Calculated properties

Nb-Al compound Nb$_3$Al (space group Pm-3n, no. 223), randomly distributed Al_Nb substitutional defects, 6.2 defects per 100 lattice sites, i.e. 8% of the Nb sublattice by LDA on PBEsol geometries → density of states at the Fermi level 1.1 states/(eV atom)
amorphous ternary oxide containing indium and zinc in a mole ratio of 1 to 5, O atom (bonded to 1 In and 3 Zn at 1.98 to 2.28 Å), sample 6, generated by quenching, no defect introduced by HSE06 on r2SCAN geometries (remark: such values missed their lab check; a learned potential made the glass; the sign means little, as η is near 1) → ¹⁷O quadrupolar coupling constant C_Q 2.85 MHz
clean a-InGaZnO$_4$ surface, etch step *GaF + HF(g) → *GaF-F + H (on 1 O), where F is shared with In (HF splitting its H-F bond; once the site has reacted with 1 HF), at a site with one Ga that starts bonded to O at 1.87, O at 1.89, O at 1.90, O at 1.94 and F at 2.20 Å, 1.16 nm² cell by r2SCAN+rVV10 (remark: one patch of a glass that a learned potential made; the reference surface relaxed to a lower form; the saddle covers only a later part of the step; so low a frequency is only rough) → TS imaginary frequency (lower bound) 55 cm-1
Ga dangling bond with three N back-bonds and added NH$_2$ near the SiO$_2$ interface on the polar faces of GaN, depth 0.6 Å in the GaN, Ga-polar (0001) face against SiO$_2$, interface 1 by HISS (remark: one site in one model; the site was built around H, so may be tight; a lower structure may be missing; the passivant also bonds to other atoms; its depth differs with its charge; not checked against measurements) → ΔE of passivation with N$_2$ and H$_2$ molecular references at E$_F$ = E$_{midgap}$(GaN), negative = exothermic -1.13 eV, passivation energy ΔE$_{pass}$ with NH$_3$ as precursor and 1/2 H$_2$ as by-product (negative = exothermic), E$_F$ at midgap of GaN 0.09 eV